DFT results

DFT-PBEsol predicts that BaPbZr2O6 (Pmm2) has a ΔHf of -2.98 eV/atom. DFT (LDA) gives Ge2BiSbS5 (R3m) a ΔHf of -0.30 eV/atom. DFT (r2SCAN) gives Al2B3P5 (R3m) a ΔHf of -0.33 eV/atom. DFT-PBEsol gives Ni2Cu3Ag3 (P-6m2) (remark: doubtful: it includes the strain energy of another functional's geometry) a ΔHf of 0.33 eV/atom. r2SCAN+rVV10 gives O3-LiMoO2 (remark: doubtful: it includes the strain energy of another functional's geometry) a ΔHf of -2.08 eV/atom. PBE+U gives EuAuAs2 (Cmce) a ΔHf of -0.54 eV/atom. r2SCAN+SOC gives lanthanum aluminum germanide (LaAlGe) (I41md) a ΔHf of -0.81 eV/atom. PBE+D3(BJ) gives Mg2PTe2 (P63/mmc) a ΔHf of -0.27 eV/atom. WC predicts that ordered In0.75Ga0.25As (R3m) (remark: doubtful: it includes the strain energy of another functional's geometry) has a ΔHf of -0.23 eV/atom. DFT-PBE predicts that BaZrO2 (R3m) has a ΔHf of -2.28 eV/atom. PW91 gives BaSb2 (P6/mmm) a ΔHf of -0.67 eV/atom. revTPSS predicts that KSrNbPO6 (F-43m) (remark: doubtful: it includes the strain energy of another functional's geometry) has a ΔHf of -2.28 eV/atom. PBE+U predicts that SrCo4O7 (C2/c) has a ΔHf of -1.62 eV/atom. DFT-PBE predicts that Cu2GeHfO4 (P-3m1) has a ΔHf of -1.38 eV/atom. SevenNet-l3i5 (machine-learned potential) predicts that MgZnHf2O6 (R3) has a ΔHf of -2.89 eV/atom. rSCAN gives In3P2Sb (I-4m2) a ΔHf of -0.29 eV/atom.